DFT results

| Compound | Space group | Theory | Transverse speed of sound in a polycrystal [km/s] | Elastic Debye temperature [K] |
|---|---|---|---|---|
| In3P2Sb | Cm | PBEsol | 2.256 | 246.1 |
| Al4AsSb3 | R3m | PBEsol | 2.723 | 298.7 |